TlAlSe2 (space group I4/mcm), +2.25% biaxial strain in the (100) plane, other dimensions held / PET-MAD-S 1.6 (machine-learned potential) / energy relative to the unstrained structure: 6.796 meV/atom / mean biaxial stress (tension positive): 1.719 GPa
w-boron nitride, -0.75% biaxial strain in the (0001) plane / PBEsol / energy relative to the unstrained structure: 2.519 meV/atom / mean biaxial stress (tension positive): -8.429 GPa
ordered GaAs0.2Sb0.8 (space group Imm2), +1.5% uniaxial strain along [100], other dimensions held / MACE-MPA-0 (machine-learned potential) / energy relative to the unstrained structure: 1.758 meV/atom / longitudinal stress in uniaxial tension (+) or compression (−): 1.299 GPa
cubic diamond (carbon), -0.5% uniaxial strain along [110] / r²SCAN / energy relative to the unstrained structure: 0.527 meV/atom / longitudinal stress in uniaxial tension (+) or compression (−): -6.044 GPa
BiSbSe3, two-dimensional structure, -1% uniaxial strain along a shortest lattice vector / PBEsol / energy relative to the unstrained structure: 0.659 meV/atom / in-plane uniaxial stress (+ tensile, − compressive): -0.664 N/m
Zn7S4Se3 (space group R3m), +1.6% biaxial strain in the (0001) plane, other dimensions held / Stillinger-Weber (force field) / energy relative to the unstrained structure: 6.176 meV/atom / mean biaxial stress (tension positive): 2.830 GPa
ordered Sn0.25Si0.25Ge0.5 (space group Pm), +4.5% shear strain between [001] and [010] / SevenNet-l3i5 (machine-learned potential) / energy relative to the unstrained structure: 3.829 meV/atom / shear stress: 1.078 GPa
AgInBi2 (space group Immm), +2% biaxial strain in the (001) plane / PBE (remark: doubtful) / energy relative to the unstrained structure: 3.241 meV/atom
Ag3CuAl8 (space group C222), +1.6% biaxial strain in the (001) plane, other dimensions held / PET-OMAD-S (machine-learned potential) / energy relative to the unstrained structure: 5.135 meV/atom / mean biaxial stress (tension positive): 2.969 GPa
β-manganese pyrovanadate, +1.2% uniaxial strain along [010] / MACE-MPA-0 (machine-learned potential) / energy relative to the unstrained structure: 0.515 meV/atom / longitudinal stress in uniaxial tension (+) or compression (−): 1.021 GPa
A15 trimolybdenum silicide, -1% biaxial strain in the (110) plane / CHGNet 0.3.0 (machine-learned potential) / energy relative to the unstrained structure: 2.659 meV/atom / mean biaxial stress (tension positive): -2.854 GPa
Fe5Co4Pt2Ni3 (space group P4mm), +3% uniaxial strain along [001], other dimensions held / EAM (force field) / energy relative to the unstrained structure: 7.015 meV/atom / longitudinal stress in uniaxial tension (+) or compression (−): 6.369 GPa
Ga5AlN5P (space group Cm), +1% uniaxial strain along [010] / PBE / energy relative to the unstrained structure: 0.923 meV/atom / longitudinal stress in uniaxial tension (+) or compression (−): 2.340 GPa
ScBi2FeO6 (space group R3), +4.5% shear strain between [11-20] and [0001] / PET-OMat-S (machine-learned potential) (remark: not the ground state) / energy relative to the unstrained structure: 3.795 meV/atom / shear stress: 1.998 GPa
Pb5Zr3Ti2O15 (space group R3m), +2.4% biaxial strain in the (0001) plane, other dimensions held / MACE-MPA-0 (machine-learned potential) / energy relative to the unstrained structure: 14.49 meV/atom / mean biaxial stress (tension positive): 6.309 GPa
Ca4SnPbO8 (space group P2/m), -2% biaxial strain in the (100) plane / PET-OMAD-S (machine-learned potential) / energy relative to the unstrained structure: 8.016 meV/atom / mean biaxial stress (tension positive): -4.989 GPa
HfZrTi2N4 (space group Pmmm), +1.6% biaxial strain in the (010) plane / PBE (remark: doubtful) / energy relative to the unstrained structure: 9.263 meV/atom
Hf2ZrSe4Te2 (space group C2/m), +3% biaxial strain in the (100) plane / PBE+D3(BJ) / energy relative to the unstrained structure: 9.772 meV/atom / mean biaxial stress (tension positive): 1.975 GPa
ordered MoS0.5Se1.5, two-dimensional structure, +2.25% biaxial strain in its plane / r²SCAN / energy relative to the unstrained structure: 14.38 meV/atom / avg. in-plane σ_2D (tension > 0): 3.149 N/m
zinc-blende aluminum phosphide, +3% uniaxial strain along [001] / MACE-MPA-0+D3(BJ) (machine-learned potential) / energy relative to the unstrained structure: 4.138 meV/atom / longitudinal stress in uniaxial tension (+) or compression (−): 2.309 GPa
elpasolite CLYC, +2% uniaxial strain along [110], other dimensions held / r²SCAN / energy relative to the unstrained structure: 1.397 meV/atom / longitudinal stress in uniaxial tension (+) or compression (−): 0.745 GPa
Ge5SSe2Te2 (space group Cm), -3% biaxial strain in the (001) plane / LDA / energy relative to the unstrained structure: 10.39 meV/atom / mean biaxial stress (tension positive): -1.481 GPa
In2GaAlSbAs3 (space group Cm), -1.5% uniaxial strain along [100] / LDA / energy relative to the unstrained structure: 1.827 meV/atom / longitudinal stress in uniaxial tension (+) or compression (−): -1.489 GPa
Y2BiO2 (space group I4/mmm), +1.5% biaxial strain in the (001) plane / LDA / energy relative to the unstrained structure: 5.337 meV/atom / mean biaxial stress (tension positive): 2.938 GPa
Mn3AlC (space group Pm-3m), -0.8% uniaxial strain along [110] / MACE-MPA-0 (machine-learned potential) / energy relative to the unstrained structure: 0.552 meV/atom / longitudinal stress in uniaxial tension (+) or compression (−): -1.961 GPa
MnP-type nickel monosilicide (space group Pnma), +1.2% uniaxial strain along [001] / CHGNet 0.3.0 (machine-learned potential) (remark: doubtful: it relaxed to a cell whose proportions differ from the given one's by over 8%) / energy relative to the unstrained structure: 0.280 meV/atom / longitudinal stress in uniaxial tension (+) or compression (−): 0.658 GPa
ordered Mo0.75W0.25S2, two-dimensional structure, +1.6% biaxial strain in its plane / PET-MAD-S 1.6 (machine-learned potential) / energy relative to the unstrained structure: 8.439 meV/atom / avg. in-plane σ_2D (tension > 0): 2.723 N/m
In2Ga5AlN8 (space group P3m1), -0.8% biaxial strain in the (0001) plane / GFN1-xTB (tight binding) / energy relative to the unstrained structure: 1.027 meV/atom / mean biaxial stress (tension positive): -1.505 GPa
Al4Te2SeS (space group Pm), +1% biaxial strain in the (100) plane / PET-OMat-S (machine-learned potential) / energy relative to the unstrained structure: 0.618 meV/atom / mean biaxial stress (tension positive): 0.329 GPa
SrCaZr2O6 (space group I-42m), +1% uniaxial strain along [001] / rigid-ion Morse (force field) / energy relative to the unstrained structure: 1.709 meV/atom / longitudinal stress in uniaxial tension (+) or compression (−): 3.925 GPa
GeSSe, two-dimensional structure, +2.4% uniaxial strain in its plane, at right angles to a shortest lattice vector / r²SCAN / energy relative to the unstrained structure: 4.514 meV/atom / in-plane uniaxial stress (+ tensile, − compressive): 1.865 N/m
SrAl2HfO6 (space group Imm2), -1.5% uniaxial strain along [100] / SevenNet-0+D3(BJ) (machine-learned potential) / energy relative to the unstrained structure: 1.859 meV/atom / longitudinal stress in uniaxial tension (+) or compression (−): -3.884 GPa